Relaxed structures from a DFT study of interstitial O near the interface of amorphous HfO2 on amorphous InGaZnO4

They can include metastable forms and reference structures, such as a clean host or a free molecule. Learned potentials proposed many of the starting structures, and made any amorphous part.

A periodic cell (Ga20Hf40In20O161Zn20, charge +2), relaxed in r2SCAN:
261
Lattice="11 0 0 0 11 0 0 0 26.3517" pbc="T T T"
O 7.845 1.024 0.048
O 6.047 8.389 0.104
In 1.709 9.308 0.241
O 4.384 5.69 0.443
O 5.157 0.082 0.463
Ga 0.886 4.335 0.717
O 3.432 8.264 0.669
In 9.497 2.179 0.867
O 10.387 5.603 0.902
Zn 5.228 2.015 0.987
O 0.203 7.969 1.129
O 7.624 9.778 1.536
Zn 6.982 7.541 1.617
O 7.189 5.464 1.679
In 4.83 9.581 1.833
In 1.895 1.059 1.918
In 9.7 9.577 1.865
O 0.753 10.305 1.863
O 0.771 2.858 1.991
O 1.841 5.371 2.004
Zn 7.261 0.604 2.072
O 3.671 2.184 2.211
Ga 8.999 5.534 2.248
In 3.629 6.611 2.186
O 6.612 2.451 2.349
O 8.789 7.478 2.328
Ga 0.654 6.787 2.491
O 9.241 0.891 2.635
O 9.226 3.687 2.627
Zn 6.136 4.246 2.799
O 5.34 7.764 2.788
Zn 2.97 3.798 2.938
O 3.214 10.476 2.853
O 1.996 7.838 3.155
O 5.859 10.885 3.417
O 4.517 4.94 3.5
Ga 1.629 9.636 3.582
Zn 4.255 0.98 3.725
O 10.456 5.953 3.66
Zn 8.137 2.497 3.819
In 0.115 3.874 3.769
O 10.329 9.331 3.939
O 1.239 0.667 4.087
O 7.624 6.013 4.523
In 9.104 7.642 4.525
In 10.206 0.43 4.571
O 2 4.008 4.626
In 5.765 7.163 4.739
Ga 6.84 10.393 4.867
O 7.253 8.653 5.018
O 6.828 3.231 5.098
O 3.672 6.839 5.06
O 8.199 0.664 5.245
O 10.194 2.691 5.177
O 3.773 1.794 5.416
O 2.094 9.499 5.447
In 3.613 4.82 5.628
Ga 7.257 4.824 5.87
In 2.045 0.683 6.071
Zn 5.478 2.171 6.095
Ga 3.018 8.091 6.18
O 6.013 0.132 6.369
O 5.608 5.547 6.383
O 9.918 7.612 6.471
O 10.995 10.825 6.488
Zn 0.391 8.887 6.746
O 4.758 8.545 6.788
Ga 10.637 3.174 6.9
Ga 7.802 1.034 7.076
O 8.368 4.967 7.333
O 0.112 4.879 7.396
O 1.825 7.575 7.462
Ga 4.896 10.222 7.523
O 1.027 2.041 7.569
Ga 9.773 6.184 7.574
O 9.234 2.236 7.734
O 3.173 4.502 7.718
Zn 5.604 7.016 7.696
O 6.507 2.263 7.777
O 3.177 10.861 7.753
Zn 1.702 5.796 8.184
O 8.52 10.745 8.187
In 10.501 0.535 8.415
O 7.255 7.319 8.63
Zn 2.243 2.831 8.783
In 7.825 3.558 8.869
O 0.629 9.684 8.856
O 5.798 10.482 9.093
In 7.59 9.233 9.191
Ga 4.307 4.645 9.316
O 4.596 6.523 9.289
O 10.357 6.814 9.299
Ga 2.414 10.121 9.28
Zn 5.623 1.482 9.49
O 4.045 2.776 9.543
O 6.185 4.551 10.026
Ga 10.923 8.459 10.045
O 3.691 9.009 10.014
O 9.396 4.072 10.097
O 2.422 5.647 10.145
O 2.112 0.468 10.445
O 10.216 1.05 10.444
O 7.317 2.113 10.431
In 6.405 6.673 10.544
Ga 3.239 7.291 10.596
O 9.286 9.233 10.563
O 1.48 3.084 10.665
Ga 9.701 5.758 10.712
O 1.393 8.06 11.13
O 6.559 8.834 11.086
Ga 5.01 9.953 11.095
In 8.4 0.608 11.308
O 5.074 0.795 11.302
In 3.322 1.907 11.481
In 10.555 2.931 11.462
O 8.268 6.542 11.459
Zn 0.733 0.196 11.698
Zn 6.67 3.404 11.726
Ga 1.842 4.668 11.666
O 10.995 5.161 11.889
O 3.553 4 12.044
O 4.636 6.796 11.953
In 8.626 8.438 12.444
O 10.932 9.736 12.641
O 4.337 9.483 12.767
O 8.811 3.552 12.901
Ga 4.531 5.231 12.914
O 10.833 1.474 13.021
Ga 0.953 8.196 12.997
O 7.929 10.669 13.02
O 8.144 2.235 13.091
O 6.101 4.33 13.246
O 2.602 0.999 13.256
O 1.963 6.503 13.349
O 10.328 7.301 13.409
O 1.218 3.812 13.509
Zn 5.562 8.257 13.483
O 7.338 7.846 13.893
Zn 10.117 10.787 13.972
O 9.277 4.255 14.062
Hf 0.162 5.527 14.063
Zn 3.296 10.317 14.088
Hf 1.344 2.039 14.423
O 1.855 8.757 14.621
Hf 7.288 0.874 14.722
O 4.213 5.433 14.752
O 5.583 2.18 15.104
Zn 8.266 6.896 15.221
Hf 2.944 7.045 15.206
O 4.69 8.117 15.294
Hf 5.694 4.191 15.372
O 8.85 10.79 15.441
O 0.565 0.206 15.467
O 5.984 10.732 15.744
O 8.278 2.255 15.839
O 2.768 2.523 15.842
O 1.471 5.65 15.763
O 9.924 5.899 15.758
O 10.98 2.677 15.912
O 7.278 5.26 15.915
O 3.239 10.669 15.993
Hf 9.121 4.067 16.32
Hf 4.425 1.202 16.529
Hf 9.934 1.032 16.606
O 7.623 8.056 16.746
Hf 1.316 9.67 16.663
Hf 5.826 8.922 16.76
O 2.402 7.768 17.077
O 10.771 8.154 17.068
O 5.316 4.125 17.328
Hf 1.709 3.258 17.478
Hf 0.612 6.36 17.497
O 10.841 4.307 17.591
O 10.466 10.505 17.842
O 5.158 7.279 17.876
O 5.772 1.352 18.02
O 8.286 4.433 18.067
Hf 6.7 5.899 18.175
Hf 9.05 8.693 18.158
O 9.327 1.926 18.312
O 3.392 2.173 18.251
O 2.223 10.194 18.307
O 2.079 5.078 18.516
O 5.074 9.795 18.482
O 7.939 10.32 18.551
O 0.953 1.929 18.68
Hf 3.535 8.4 19.002
O 8.094 7.079 19.105
Hf 5.149 3.087 19.155
O 10.572 6.003 19.324
Hf 9.865 3.728 19.358
O 1.616 7.671 19.597
Hf 6.279 0.166 19.743
Hf 9.649 0.38 19.659
Hf 2.51 0.745 19.686
O 5.842 5.103 19.726
O 9.956 8.771 19.983
O 6.792 2.367 20.141
O 4.503 1.18 20.35
Hf 1.396 5.694 20.401
O 0.485 0.06 20.59
O 8.657 4.702 20.597
O 4.228 7.46 20.609
O 2.974 9.812 20.571
O 0.462 3.959 20.739
O 9.682 2.142 20.783
O 4.087 3.75 20.788
O 8.089 0.102 20.91
Hf 9.242 6.652 20.91
Hf 0.775 9.025 21.03
O 2.233 1.891 21.38
O 5.95 9.857 21.415
Hf 4.649 5.623 21.622
Hf 7.468 3.451 21.7
O 0.17 6.953 21.727
O 7.852 7.782 21.81
Hf 0.366 2.171 21.905
O 2.533 5.872 22.017
Hf 4.081 2.26 22.323
O 6.511 5.138 22.287
Hf 4.16 9.163 22.256
Hf 7.881 9.723 22.394
O 2.061 8.628 22.583
O 10.049 9.489 22.556
O 4.003 0.15 22.824
O 6.111 2.342 22.848
O 8.979 5.69 22.879
O 5.066 7.337 23.068
O 4.141 4.23 23.219
O 8.637 2.905 23.255
O 0.595 0.764 23.458
O 0.37 3.353 23.52
Hf 7.242 6.687 23.542
Hf 1.519 6.916 23.483
O 8.496 0.069 24
O 7.246 8.709 24.107
O 3.22 2.048 24.269
Hf 9.673 4.391 24.34
Hf 10.373 10.376 24.37
O 3.936 9.217 24.497
O 6.097 0.255 24.555
Hf 7.246 1.976 24.59
O 0.084 5.982 24.617
O 2.95 6.306 24.713
Hf 4.099 0.195 24.865
O 5.879 5.804 24.873
O 0.602 8.589 24.884
Hf 1.183 2.026 25.019
Hf 4.015 4.325 25.193
O 8.467 6.295 25.284
Hf 4.579 7.396 25.323
O 8.243 3.559 25.64
O 5.555 2.999 25.683
Hf 7.264 9.998 25.785
O 10.755 0.784 25.911
O 10.748 3.341 25.926
Hf 10.143 7.244 25.882
O 9.286 9.218 25.904
O 2.269 3.655 26.009
O 2.36 0.367 26.117
Zn 6.952 4.905 26.211

A periodic cell (Ga20Hf40In20O161Zn20, charge +1, net moment 1 μB), relaxed in r2SCAN:
261
Lattice="11 0 0 0 11 0 0 0 26.3517" pbc="T T T"
O 7.84 1.023 0.048
O 6.043 8.38 0.103
In 1.713 9.3 0.237
O 4.373 5.689 0.44
O 5.155 0.076 0.454
Ga 0.878 4.334 0.721
O 3.431 8.256 0.671
In 9.494 2.177 0.872
O 10.374 5.591 0.896
Zn 5.236 2.011 0.997
O 0.207 7.958 1.124
O 7.607 9.773 1.535
Zn 6.975 7.524 1.62
O 7.177 5.445 1.696
In 4.833 9.575 1.828
O 0.755 10.294 1.85
In 1.886 1.052 1.915
In 9.694 9.589 1.856
O 0.767 2.856 1.992
O 1.835 5.37 2.002
Zn 7.271 0.603 2.075
O 3.665 2.171 2.201
Ga 8.992 5.522 2.243
In 3.631 6.599 2.201
O 6.626 2.442 2.349
O 8.79 7.471 2.305
Ga 0.65 6.783 2.491
O 9.27 0.843 2.597
O 9.219 3.669 2.638
O 5.338 7.759 2.791
O 3.209 10.464 2.841
Zn 2.964 3.782 2.936
Zn 6.155 4.228 2.872
O 1.989 7.833 3.152
O 5.843 10.884 3.396
O 4.501 4.922 3.496
Ga 1.625 9.631 3.577
Zn 4.237 0.966 3.724
O 10.446 5.944 3.65
In 0.109 3.868 3.779
Zn 8.135 2.489 3.852
O 10.33 9.323 3.927
O 1.238 0.656 4.076
O 7.612 6.034 4.52
In 9.102 7.642 4.512
In 10.203 0.418 4.565
O 1.995 4.003 4.618
In 5.757 7.205 4.762
Ga 6.835 10.41 4.843
O 3.66 6.839 5.029
O 7.266 8.678 4.986
O 6.772 3.284 5.056
O 8.173 0.72 5.182
O 10.181 2.663 5.166
O 3.757 1.786 5.406
O 2.092 9.492 5.44
In 3.607 4.828 5.622
Ga 7.235 4.852 5.871
In 2.036 0.669 6.074
Zn 5.457 2.182 6.089
Ga 3.01 8.079 6.168
O 6 0.143 6.336
O 5.598 5.589 6.384
O 9.933 7.586 6.447
O 10.999 10.818 6.473
O 4.759 8.553 6.739
Zn 0.387 8.879 6.738
Ga 10.626 3.125 6.898
Ga 7.792 1.023 7.051
O 0.126 4.839 7.31
O 8.363 4.965 7.32
O 1.819 7.543 7.439
Ga 9.802 6.145 7.532
Ga 4.902 10.222 7.505
O 1.015 2.009 7.577
O 9.215 2.21 7.734
O 3.168 4.489 7.701
Zn 5.61 7.054 7.714
O 6.505 2.262 7.751
O 3.18 10.864 7.753
O 8.547 10.636 7.99
Zn 1.681 5.768 8.179
In 10.46 0.484 8.421
O 7.249 7.378 8.639
Zn 2.24 2.818 8.767
O 0.654 9.646 8.831
In 7.802 3.575 8.861
O 5.795 10.491 9.068
In 7.628 9.289 9.246
Ga 4.28 4.662 9.318
O 4.564 6.549 9.269
O 10.464 6.69 9.253
Ga 2.424 10.121 9.283
Zn 5.602 1.496 9.483
O 4.026 2.773 9.542
O 6.156 4.605 9.988
Ga 0.002 8.347 9.985
O 3.696 9.002 10.011
O 9.427 4.037 10.05
O 2.434 5.599 10.135
O 2.075 0.401 10.507
O 10.105 0.975 10.451
O 7.24 2.24 10.45
In 6.409 6.694 10.531
O 9.377 9.036 10.518
Ga 3.243 7.272 10.6
O 1.45 3.017 10.654
Ga 9.726 5.712 10.696
O 1.429 8.024 11.148
O 6.555 8.811 11.124
Ga 5.004 9.93 11.095
In 8.138 0.541 11.227
O 5.069 0.769 11.283
In 10.497 2.851 11.435
O 8.282 6.474 11.446
In 3.303 1.863 11.482
Zn 0.578 0.109 11.62
Ga 1.829 4.588 11.632
Zn 6.662 3.508 11.735
O 0.012 5.12 11.891
O 4.622 6.781 11.944
O 3.557 3.975 12.033
In 8.731 8.376 12.421
O 10.873 9.688 12.693
O 4.355 9.463 12.78
O 8.818 3.57 12.918
Ga 4.484 5.234 12.923
O 10.894 1.455 13.012
Ga 0.966 8.189 13.021
O 8.181 2.254 13.123
O 7.965 10.746 13.116
O 2.713 1.03 13.325
O 6.091 4.384 13.263
O 1.988 6.518 13.395
O 10.365 7.248 13.423
O 1.272 3.801 13.517
Zn 5.634 8.278 13.472
O 7.412 7.867 13.877
Zn 10.009 10.851 13.921
O 9.312 4.275 14.081
Hf 0.211 5.494 14.071
Zn 3.334 10.313 14.103
Hf 1.374 2.017 14.416
O 1.869 8.77 14.643
Hf 7.311 0.904 14.761
O 4.209 5.433 14.772
O 5.603 2.211 15.13
Zn 8.313 6.922 15.227
Hf 2.966 7.055 15.228
O 4.725 8.117 15.289
Hf 5.715 4.219 15.374
O 0.582 0.222 15.485
O 8.864 10.818 15.515
O 1.509 5.627 15.789
O 9.974 5.923 15.792
O 5.983 10.754 15.763
O 8.315 2.288 15.867
O 2.788 2.526 15.86
O 0.02 2.708 15.917
O 7.303 5.291 15.914
O 3.261 10.663 16.015
Hf 9.135 4.094 16.323
Hf 4.428 1.218 16.533
Hf 9.976 1.059 16.627
O 7.627 8.078 16.748
Hf 1.324 9.685 16.658
Hf 5.83 8.944 16.764
O 2.406 7.777 17.092
O 10.776 8.175 17.07
O 5.344 4.167 17.341
Hf 1.713 3.275 17.466
Hf 0.593 6.364 17.475
O 10.838 4.309 17.613
O 5.157 7.301 17.885
O 10.466 10.519 17.87
O 5.775 1.374 18.031
O 8.287 4.453 18.073
Hf 6.699 5.919 18.178
Hf 9.055 8.719 18.157
O 9.33 1.935 18.337
O 3.401 2.203 18.266
O 2.227 10.204 18.316
O 2.074 5.098 18.521
O 5.076 9.814 18.498
O 7.932 10.331 18.573
O 0.963 1.923 18.655
Hf 3.532 8.421 19.006
O 8.098 7.101 19.106
Hf 5.155 3.111 19.156
O 10.57 6.027 19.325
Hf 9.853 3.739 19.365
O 1.621 7.697 19.622
Hf 6.274 0.18 19.75
Hf 9.641 0.391 19.674
Hf 2.509 0.763 19.682
O 5.838 5.136 19.737
O 9.954 8.788 19.992
O 6.795 2.392 20.15
O 4.505 1.194 20.359
Hf 1.389 5.711 20.39
O 0.484 0.082 20.601
O 8.65 4.722 20.602
O 4.229 7.485 20.621
O 2.97 9.832 20.583
O 0.459 3.97 20.736
O 9.675 2.158 20.802
O 4.095 3.763 20.792
O 8.079 0.12 20.927
Hf 9.239 6.672 20.908
Hf 0.776 9.043 21.035
O 2.234 1.909 21.38
O 5.947 9.866 21.426
Hf 4.647 5.639 21.622
Hf 7.473 3.465 21.711
O 0.163 6.966 21.734
O 7.847 7.79 21.818
Hf 0.367 2.186 21.908
O 2.529 5.882 22.011
Hf 4.082 2.27 22.323
O 6.505 5.146 22.295
Hf 4.157 9.169 22.258
Hf 7.874 9.732 22.4
O 2.058 8.636 22.591
O 10.042 9.5 22.561
O 3.996 0.16 22.828
O 6.111 2.353 22.855
O 8.974 5.692 22.885
O 5.064 7.342 23.076
O 4.136 4.239 23.219
O 8.637 2.912 23.267
O 0.594 0.771 23.458
O 0.369 3.362 23.525
Hf 1.511 6.92 23.478
Hf 7.239 6.689 23.551
O 8.493 0.078 24.004
O 7.247 8.714 24.114
O 3.223 2.062 24.275
Hf 9.665 4.401 24.354
Hf 10.37 10.382 24.373
O 6.095 0.259 24.549
O 3.934 9.222 24.503
Hf 7.248 1.976 24.593
O 0.079 5.989 24.622
O 2.942 6.306 24.709
Hf 4.096 0.2 24.866
O 5.877 5.804 24.879
O 0.594 8.594 24.884
Hf 1.179 2.029 25.02
Hf 4.005 4.323 25.192
O 8.461 6.294 25.29
Hf 4.572 7.391 25.326
O 5.555 3.007 25.694
O 8.236 3.561 25.651
Hf 7.252 10 25.79
O 10.754 0.786 25.911
O 10.742 3.337 25.928
Hf 10.134 7.248 25.888
O 9.281 9.225 25.91
O 2.26 3.657 26.009
O 2.355 0.368 26.11
Zn 6.916 4.88 26.233

A periodic cell (Ga20Hf40In20O161Zn20, charge -2), relaxed in r2SCAN:
261
Lattice="11 0 0 0 11 0 0 0 26.3517" pbc="T T T"
O 7.929 1.085 0.054
O 6.083 8.412 0.112
In 1.752 9.326 0.246
O 5.233 0.084 0.464
O 4.381 5.729 0.453
Ga 0.861 4.347 0.718
O 3.462 8.276 0.69
In 9.604 2.124 0.944
O 10.385 5.604 0.872
Zn 5.282 2.026 1.008
O 0.229 7.973 1.129
O 7.672 9.801 1.53
Zn 7.01 7.487 1.583
O 7.21 5.419 1.693
In 4.883 9.567 1.824
In 1.912 1.042 1.926
In 9.728 9.564 1.89
O 0.773 10.301 1.863
O 0.76 2.836 1.977
O 1.86 5.376 1.972
Zn 7.316 0.609 2.083
O 3.689 2.14 2.181
Ga 9.021 5.511 2.237
O 6.683 2.415 2.344
In 3.677 6.595 2.268
O 8.813 7.461 2.303
Ga 0.685 6.779 2.476
O 9.26 3.661 2.647
O 9.309 0.841 2.687
Zn 2.975 3.771 2.846
O 5.412 7.75 2.784
O 3.243 10.447 2.829
Zn 6.275 4.181 2.952
O 2.008 7.842 3.133
O 4.553 4.816 3.426
O 5.885 10.86 3.383
O 10.491 5.929 3.631
Ga 1.66 9.633 3.602
Zn 4.265 0.936 3.723
In 0.124 3.838 3.82
Zn 8.247 2.422 3.909
O 10.373 9.284 3.947
O 1.278 0.625 4.116
O 2.027 3.99 4.533
O 7.709 5.956 4.518
In 9.166 7.583 4.528
In 10.259 0.35 4.671
O 3.723 6.76 4.829
In 5.842 7.179 4.764
Ga 6.888 10.368 4.821
O 6.814 3.248 5.007
O 7.347 8.642 4.951
O 10.174 2.614 5.19
O 8.224 0.638 5.258
O 3.792 1.78 5.377
O 2.134 9.43 5.432
In 3.707 4.74 5.51
Ga 7.306 4.781 5.892
Ga 3.018 7.934 6.021
In 2.083 0.666 6.15
Zn 5.515 2.084 6.058
O 5.978 0.038 6.267
O 5.671 5.573 6.276
O 9.915 7.491 6.478
O 4.792 8.381 6.623
O 0.068 10.762 6.555
Zn 0.43 8.751 6.787
Ga 10.638 2.997 6.968
Ga 7.856 0.889 7.149
O 1.842 7.262 7.218
O 0.09 4.741 7.291
O 8.361 4.803 7.383
Ga 4.944 10.039 7.421
O 3.347 4.427 7.517
O 1.104 2.023 7.578
Ga 9.769 6.032 7.553
O 6.515 2.123 7.71
Zn 5.553 6.898 7.721
O 3.247 10.702 7.697
O 9.24 2.096 7.826
Zn 1.766 5.487 8.002
O 8.627 10.494 8.052
In 10.572 0.342 8.601
O 7.219 7.186 8.636
O 0.672 9.291 8.726
O 5.912 10.295 8.928
In 7.74 3.386 8.992
Ga 4.231 4.476 9.214
O 4.467 6.397 9.207
In 7.667 9.092 9.21
Ga 2.424 10.024 9.245
Zn 5.342 1.292 9.316
Zn 2.025 2.272 9.324
O 10.314 6.555 9.278
O 3.899 2.689 9.644
O 1.486 0.438 9.839
O 6.087 4.476 9.864
O 3.57 8.769 9.919
Ga 10.963 8.198 10.01
O 2.391 5.272 10.082
O 6.905 1.919 10.358
O 9.138 3.897 10.433
O 9.914 0.88 10.509
In 6.329 6.507 10.507
Ga 3.103 7.022 10.495
O 4.178 0.275 10.6
O 9.338 8.865 10.554
Ga 9.666 5.61 10.736
O 1.031 2.752 10.982
O 6.48 8.681 11.022
Ga 4.864 9.636 11.021
O 1.395 7.794 11.099
In 8.111 0.602 11.368
Zn 0.623 0.602 11.576
Ga 1.731 4.295 11.635
O 8.192 6.325 11.566
O 4.516 6.664 11.821
O 0.04 5.208 11.9
In 4.003 1.759 11.999
Zn 6.668 3.018 12.031
In 10.044 3.116 12.241
O 3.512 3.826 12.198
In 8.605 8.332 12.488
O 0.315 9.926 12.576
O 4.322 9.411 12.79
O 5.847 1.302 12.875
O 8.249 2.156 12.857
Ga 4.457 5.2 12.895
Ga 1.04 8.293 12.962
O 8.11 10.354 12.961
O 10.845 1.48 13.247
O 6.171 4.481 13.193
O 2.67 0.968 13.354
O 10.391 7.439 13.362
O 2.023 6.689 13.478
Zn 5.591 8.263 13.527
O 1.218 3.874 13.605
Zn 7.817 5.679 13.625
O 7.237 7.509 13.787
Zn 10.06 10.702 13.791
O 9.435 4.541 13.944
Hf 0.227 5.666 14.099
Zn 3.297 10.266 14.171
Hf 7.193 1.071 14.505
Hf 1.396 2.055 14.474
O 4.254 5.542 14.718
O 1.851 8.852 14.756
O 5.574 2.353 15.28
Hf 2.977 7.139 15.284
O 4.719 8.224 15.342
O 8.831 10.946 15.283
Hf 5.672 4.314 15.465
O 0.62 0.319 15.567
O 8.304 2.414 15.682
O 7.364 5.242 15.661
O 6.014 10.873 15.758
O 2.819 2.559 15.912
O 0.02 2.788 15.919
O 1.666 5.639 15.851
O 10.21 6.008 15.887
Hf 9.17 4.253 16.143
O 3.306 10.7 16.087
Hf 9.877 1.142 16.474
Hf 4.466 1.252 16.601
Hf 1.29 9.765 16.704
Hf 5.818 9.086 16.794
O 7.492 8.079 16.938
O 10.782 8.272 17.13
O 2.387 7.863 17.163
O 5.387 4.416 17.407
Hf 0.573 6.416 17.413
Hf 1.72 3.35 17.492
O 10.87 4.353 17.645
O 10.392 10.622 17.797
O 8.3 4.653 17.951
O 5.079 7.467 17.957
O 5.837 1.529 18.091
Hf 9.028 8.789 18.133
Hf 6.734 6.147 18.168
O 9.3 2.008 18.255
O 3.452 2.315 18.317
O 2.193 10.303 18.381
O 5.049 10 18.527
O 2.096 5.145 18.567
O 7.91 10.421 18.572
O 1.002 2.023 18.737
Hf 3.514 8.542 19.02
Hf 5.208 3.271 19.175
O 8.117 7.222 19.21
Hf 9.789 3.805 19.268
O 10.587 6.159 19.312
Hf 9.655 0.471 19.605
Hf 2.535 0.876 19.715
O 5.835 5.36 19.749
O 1.664 7.803 19.727
Hf 6.298 0.297 19.76
O 9.973 8.954 19.977
O 6.831 2.564 20.195
O 4.548 1.307 20.418
Hf 1.374 5.783 20.364
O 8.618 4.82 20.526
O 0.482 0.203 20.627
O 2.979 9.965 20.639
O 9.668 2.244 20.73
O 0.388 4.075 20.749
O 4.256 7.647 20.677
O 4.152 3.866 20.809
O 8.111 0.201 20.923
Hf 9.262 6.718 20.899
Hf 0.776 9.154 21.051
O 2.253 2.027 21.424
O 5.986 9.946 21.457
Hf 4.675 5.762 21.596
Hf 7.556 3.589 21.756
O 0.151 7.045 21.765
Hf 0.348 2.276 21.867
O 7.915 7.843 21.874
O 2.548 5.954 21.982
Hf 4.126 2.362 22.332
O 6.506 5.231 22.309
Hf 4.179 9.246 22.262
Hf 7.905 9.8 22.386
O 2.078 8.71 22.617
O 10.083 9.558 22.578
O 4.035 0.247 22.858
O 6.176 2.461 22.897
O 8.941 5.626 22.864
O 5.088 7.409 23.102
O 8.77 2.876 23.229
O 4.148 4.312 23.228
Hf 1.534 6.977 23.445
O 0.598 0.836 23.454
O 0.425 3.417 23.532
Hf 7.25 6.747 23.577
O 8.531 0.135 24.008
O 7.252 8.798 24.114
O 3.268 2.138 24.315
Hf 9.7 4.434 24.337
Hf 10.411 10.423 24.378
O 3.971 9.286 24.528
O 6.14 0.337 24.57
Hf 7.355 2.004 24.56
O 0.097 6.036 24.597
O 2.952 6.36 24.71
Hf 4.144 0.261 24.881
O 5.893 5.864 24.903
O 0.628 8.643 24.896
Hf 1.207 2.07 25.001
Hf 3.996 4.364 25.191
O 8.491 6.414 25.259
Hf 4.58 7.431 25.339
O 8.199 3.668 25.53
O 5.558 3.09 25.755
Hf 7.285 10.045 25.793
O 10.829 0.793 25.935
O 10.721 3.331 25.93
Hf 10.167 7.292 25.871
O 9.315 9.268 25.901
O 2.244 3.709 26.006
O 2.406 0.391 26.124
Zn 6.81 4.814 26.265
